DFT results

Task: estimate the r2SCAN+D3(BJ) result for ordered GaSe0.5S0.5 (P63mc).
Answer: electron band mass 0.47 m_0

Q: What does r2SCAN+D4 give for hexagonal cadmium sulfide?
A: The computed VBM–CBM gap is 1.66 eV.
In experiments on it, the band gap is 2.42 eV (bulk).

Q: What does PBE give for a Ti2Ag(110) slab (I4/mmm) (8.1 Å thick film)?
A: The DOS within ~0.2 eV of E_F is 1.428 states/eV per atom.

Task: estimate the r2SCAN result for ordered Hg0.5Zn0.5O (P3m1).
Answer: computed energy gap between occupied and unoccupied states 0.000 eV

Task: estimate the PBEsol result for a (001) slab of TiAu2 (ca. 13 Å thick, outermost gold exchanged for mercury).
Answer: vacuum work function 4.59 eV

Q: What does PBEsol give for In2AlP3 (Cc)?
A: The formation energy from the elements is -0.32 eV atom⁻¹.

Q: What does SCAN give for the (110) surface of aluminum nitride (AlN) (Fm-3m) (7.2 Å thick film)?
A: The CBM depth below vacuum is 3.61 eV.
As measured, AlN (wurtzite, P63mc) has an electron affinity of 1.9 eV (298 K).

Q: What does r2SCAN give for substitutional phosphorus on the carbon site (P_C) in Si3CGe2 (I-4m2) (1 of 5 replaced) (remark: doubtful: it includes the strain energy of another functional's geometry)?
A: The energy of substitution is -2.08 eV.

Task: estimate the MACE-MPA-0 (machine-learned potential) result for the (110) surface of aluminum antimonide (AlSb) (8.8 Å thick film).
Answer: surface energy γ 0.52 J/m2

Task: estimate the MACE-MPA-0+D3(BJ) (machine-learned potential) result for an Al2CS(11-20) slab (P3m1) (5.2 Å thick film).
Answer: surface energy γ 1.47 J/m2

Q: What does PBE give for a Tl2CO(11-20) slab (P3m1) (5.8 Å thick film)?
A: The nearest-neighbor distance averaged over all atoms is 2.254 Å, the film thickness (nucleus to nucleus) is 4.415 Å and the minimum interatomic distance is 2.221 Å.

Q: What does LDA give for NbMoV8Si6 (I-42m)?
A: The formation energy from the elements is -0.55 eV atom⁻¹.